At the rVV10 level, In₅Zn₂Zr₄ in P2/m, monoclinic (remark: doubtful: it includes the strain energy of another functional's geometry) shows an E_f of -0.2 eV per atom.

At the PBEsol level, Ga(As) in Co₄HfAs₂ in P4₂/mnm, tetragonal (substitution level 1/8) shows a density of states N(E) averaged over approximately E_F ± 0.4 eV of 1.067 states/eV per atom, a degree of spin polarisation around E_F of -17.30 %, a total spin moment m_s of the cell of 9.127 μ_B and a largest atomic spin magnetic moment of 0.668 μ_B.

According to SevenNet-l3i5 (machine-learned potential), ordered Cs₀.₅K₀.₅AgF₃ in I422, tetragonal (remark: doubtful) has a volume per atom of 18 Å³/atom.

At the HSE06 level, the (110) surface of Pb2CdSeTe2 in C2/m (4.2 Å film) shows a CBM depth below vacuum of 3.1 eV.

At the rev-vdW-DF2 level, ordered Cd₀.₇₅Hg₀.₂₅O in Pmmm, orthorhombic (remark: doubtful: two programs disagree under rev-vdW-DF2) shows an energy of mixing ΔE_mix (reference states: HgO and CdO, both in space group Pnma) of 33.18 meV/atom.

At the evGW0@r2SCAN level, MgCa₂O₃ in Immm, orthorhombic shows a theoretical bandgap energy of 6.5 eV.

According to PET-MAD-S 1.6 (machine-learned potential), the Ru₃GeSi₂ (1 1 0) surface in P4/mmm, tetragonal (4.2 Å thick layer) has a surface energy γ of 1.8 J m⁻².

At the BLYP level, the Al₂Au₃ (1 0 0) surface in Pnma, orthorhombic (17.9 Å thick layer) shows a density of states N(E) averaged over approximately E_F ± 0.2 eV of 0.320 states/eV per atom.

At the PBEsol level, the (100) surface of K2CdCl4 in C2/m (17.2 Å film) shows a surface energy γ of 0.2 J m⁻².

According to HSEsol, the (100) surface of ZrAg2 in I4/mmm (8.8 Å film) has a density of states N(E) averaged over approximately E_F ± 0.2 eV of 0.426 states/eV per atom.

At the BEEF-vdW level, Ir₂Ti₃Si₃ in Cmcm, orthorhombic shows a density of states N(E) averaged over approximately E_F ± 0.4 eV of 0.676 states/eV per atom.

According to HISS, W(Ta)⁰ (site 3 of 3) in W₂Ta₅Ti₅ in C2/m, monoclinic (36-atom supercell) has a density of states N(E) averaged over approximately E_F ± 0.4 eV of 0.869 states/eV per atom.

According to HISS, the CuBi₂O₄ (1 0 0) surface in I4/mmm, tetragonal (9.8 Å thick layer) (remark: doubtful: it includes the strain energy of another functional's geometry) has a surface energy γ of 0.7 J m⁻².

At the r²SCAN level, V(N)⁰ (next to 3 Ge and 1 Si) in ordered Sn₀.₅Ge₂Si₀.₅N₄ in F-43m, cubic (28-atom supercell) shows a mean radial displacement of the defect's first coordination shell (positive outward) of 0.040 Å and a max. displacement of host atoms of 0.088 Å.

According to r²SCAN, ZrYN₂ in R-3m, rhombohedral has a density of states N(E) averaged over approximately E_F ± 0.2 eV of 0.233 states/eV per atom and a Fermi-surface average of v_F of 8.392 10⁵ m/s.

At the r²SCAN level, the SnHfGe₂O₈ (0 1 0) surface in Cmmm, orthorhombic (9.9 Å thick layer) shows a VBM depth below vacuum of 7.4 eV.

According to PET-OMAD-S (machine-learned potential), the Ag₇Au₃ (0 0 1) surface in C2/m, monoclinic (14.3 Å thick layer) has a surface energy γ of 1.3 J m⁻².

At the BEEF-vdW level, NiNb₂As in P2₁/m, monoclinic (remark: doubtful: it includes the strain energy of another functional's geometry) shows an E_f of -0.4 eV per atom.

At the r2SCAN+rVV10 level, As(Si) (site 1 of 3) in TiFe₄Si₃ in P4/mmm, tetragonal (substitution level 1/12) shows an energy of substitution of 2.3 eV.

At the HSE06 level, the VTi₂Si₂Ge (0 1 0) surface in Cmmm, orthorhombic (10.7 Å thick layer) (remark: doubtful: it includes the strain energy of another functional's geometry) shows a surface energy γ of 1.1 J m⁻².

According to HSEsol, PdPt₁₄W in P4/mmm, tetragonal has a density of states N(E) averaged over approximately E_F ± 0.4 eV of 0.890 states/eV per atom.

At the TASK level, SrTeH₆ in C2/m, monoclinic (remark: doubtful) shows a m_e* of 0.37 m_e.

At the LDA level, V(P)⁰ in Cu₃PS₄ in P-43m, cubic (32-atom supercell, referenced to the pure elements) (remark: doubtful: it includes the strain energy of another functional's geometry) shows a formation energy of 3.0 eV.

At the mBEEF level, the Al₄Co₅Ta (1 1 0) surface in P4/mmm, tetragonal (7.9 Å thick layer) shows a density of states N(E) averaged over approximately E_F ± 0.2 eV of 0.746 states/eV per atom.